Rb3LuF6 (C2/m) | hybrid DFT (HSE06) | theoretical smallest direct gap 7.954 eV
NiO8Pt3 (No. 166), nanosheet, 1-layer-thick film | HISS | theoretical smallest direct gap 2.857 eV
BiBrSr4Te2 (No. 139) | AM05 | theoretical smallest direct gap 1.391 eV
carbon nitride imide (HC2N3), (110)-oriented surface, 7.7 Å thick film | HSE12s | theoretical smallest direct gap 4.947 eV
SrZn2F6 (C2/m), (010) surface, 6.0 Å film | hybrid DFT (HSE06) | theoretical smallest direct gap 6.814 eV
ZnSe (zinc selenide) (No. 160), (11-20)-oriented surface, 4.0 Å thick film | hybrid DFT (HSE06) | theoretical smallest direct gap 3.635 eV; vs measured: bulk ZnSe (F-43m): band gap = 2.7 eV (bulk)
CdPb3SeTe3 (No. 8), (010)-oriented surface, 4.4 Å thick film | hybrid DFT (HSE06) | theoretical smallest direct gap 2.328 eV
Cs2I4Mg (No. 139) | hybrid DFT (HSE06) | theoretical smallest direct gap 3.831 eV